With OFR2, we obtain for hexagonal GaN a K_0 of 187 GPa. As measured, it has a bulk modulus of 210 GPa (hexagonal, Voigt average of measured single-crystal stiffnesses).

Calculations on rock-salt CaSe (Fm-3m) with PET-MAD, Reuss's bound at 300 K, on a structure that the potential relaxed and DFT didn't yield a K_0 of 50 GPa. Experimentally, it has a bulk modulus of 52 GPa (298 K, isothermal).

Calculations on corundum-type V2O3 (R-3c) with AM05 yield a K_0 of 250 GPa. Experimentally, it has a bulk modulus of 165.79 GPa (α-Al2O3 type (trigonal), single crystal, 273 K, isothermal, Hill average, ultrasonic pulse).

With DFT (PBE), we obtain for cadmoselite (CdSe) a K_0 of 45 GPa. In experiments on CdSe (P63mc), the bulk modulus is 55 GPa.

Calculations on rhombohedral Sb (R-3m) with r2SCAN meta-GGA yield a K_0 of 34 GPa. As measured, it has a bulk modulus of 40.4 GPa (piston-cylinder compression).

With RPBE, we obtain for magnetite (Fe3O4) a K_0 of 156 GPa. When it is measured, the bulk modulus is 183.4 GPa.

With BEEF-vdW, we obtain for chalcopyrite GaCuS2 a K_0 of 69 GPa. As measured, GaCuS2 (I-42d) has a bulk modulus of 97 GPa (chalcopyrite).

With DFT (PBE), we obtain for strontianite (SrCO3) a K_0 of 57 GPa. Experimentally, it has a bulk modulus of 59 GPa (strontianite (aragonite type), single crystal, 298 K, adiabatic, aggregate from single-crystal stiffnesses, Brillouin spectroscopy).

Calculations on dolomite CaMg(CO3)2 (R-3) with r²SCAN+rVV10 yield a K_0 of 103 GPa. In experiments on it, the bulk modulus is 94.8 GPa (trigonal, 298 K, adiabatic, Hill average from measured single-crystal stiffnesses, ultrasonic pulse).

With LAK, we obtain for cubic TlCl (Pm-3m) a K_0 of 28 GPa. Experiment gives it a bulk modulus of 23.6 GPa.

Calculations on cubic EuF2 with BEEF-vdW yield a K_0 of 58 GPa. Measurements on it find a bulk modulus of 64.4 GPa (fluorite, 300 K, adiabatic, ultrasonic pulse).

With RPA, we obtain for hexagonal GaTi2N (P6_3/mmc) (single point on the r2SCAN geometry) a K_0 of 171 GPa. As measured, it has a bulk modulus of 189 GPa (anvil cell compression).

With r²SCAN+D3, we obtain for AlB2-type ZrB2 (P6/mmm) a K_0 of 249 GPa. In experiments on ZrB2 (P6/mmm), the bulk modulus is 218 GPa.

Calculations on chalcopyrite SnZnAs2 with HSE06+D3 yield a K_0 of 69 GPa.

With vdW-DF3-opt2, we obtain for chalcopyrite SnZnP2 a K_0 of 68 GPa. In the lab, it shows a bulk modulus of 69.4 GPa (chalcopyrite, 298 K).

Calculations on hcp Hf with vdW-DF-cx yield a K_0 of 115 GPa. As measured, it has a bulk modulus of 108.9 GPa (298 K).